Simulation summary

[r2SCAN] CaLaCu2Ga2 (space group P-3m1): average Bader volume of Ca = 14.2 Å^3, average Bader volume of La = 23.5 Å^3, average Bader volume of Cu = 21.4 Å^3, average Bader volume of Ga = 24.5 Å^3
[r2SCAN+rVV10] AuCs₂Br₄ (space group P4/mmm): average Bader volume of Cs = 38.0 Å^3, average Bader volume of Au = 29.4 Å^3, average Bader volume of Br = 39.5 Å^3
[r2SCAN+rVV10] HfCs₆S₄ (space group P6₃mc): average Bader volume of Cs = 44.0 Å^3, average Bader volume of Hf = 15.1 Å^3, average Bader volume of S = 38.4 Å^3
[r2SCAN+rVV10] C₉H₁₄N₄NiS₄ (space group P1̄): average Bader volume of Ni = 13.3 Å^3, average Bader volume of C = 8.8 Å^3, average Bader volume of N = 12.8 Å^3, average Bader volume of H = 6.2 Å^3, average Bader volume of S = 25.8 Å^3
[r2SCAN] Mo₂W₅Nb₅ (space group C2/m): average Bader volume of Nb = 14.7 Å^3, average Bader volume of W = 18.5 Å^3, average Bader volume of Mo = 16.6 Å^3
[r2SCAN] AgCa₂Ge₂ (space group P4/mbm): average Bader volume of Ca = 14.5 Å^3, average Bader volume of Ag = 27.7 Å^3, average Bader volume of Ge = 29.1 Å^3
[r2SCAN+rVV10] Yb₂DyPrS₆ (space group P2₁/m): average Bader volume of Pr = 19.1 Å^3, average Bader volume of Dy = 15.6 Å^3, average Bader volume of Yb = 14.4 Å^3, average Bader volume of S = 27.8 Å^3
[r2SCAN] GaNi₁₅Cr₄ (space group P4/mmm): average Bader volume of Cr = 9.7 Å^3, average Bader volume of Ni = 11.3 Å^3, average Bader volume of Ga = 10.9 Å^3